1. SrCoO6Br (space group P312): LDA+U (remark: without LO-TO splitting) highest-frequency Γ mode without LO–TO splitting 709 cm^-1
2. ordered ZnS0.6Se0.4 (space group I-4m2, #119): DFT-r2SCAN cell parameter a 3.891 angstrom, unit cell dimension c 27.46 angstrom, theoretical density 4.641 g cm⁻³, average nearest-neighbour interatomic distance 2.373 angstrom
3. 2H-WSe2 (space group P63/mmc, #194), (0001) biaxial strain, ε = +2.25%: PBEsol on HSE06 bands + SOC directionally averaged electron mobility at 300 K 317.9 cm² V⁻¹ s⁻¹, electron mobility at 300 K averaged over directions in the strained plane 476.6 cm² V⁻¹ s⁻¹, electron mobility perpendicular to the strained plane at 300 K 0.451 cm² V⁻¹ s⁻¹, direction-averaged hole drift mobility at 300 K 679.3 cm² V⁻¹ s⁻¹, average μ_h in the strain plane at 300 K 820.8 cm² V⁻¹ s⁻¹, hole mobility perpendicular to the strained plane at 300 K 396.1 cm² V⁻¹ s⁻¹ [experimental value: unstrained WSe2 (P63/mmc): electron mobility 100 cm²/(V s), hole mobility 80 cm²/(V s)]
4. BaAl2AgGe (space group I4mm, #107): BLYP (remark: doubtful: it includes the strain energy of another functional's geometry) formation energy from the elements -0.41 eV/atom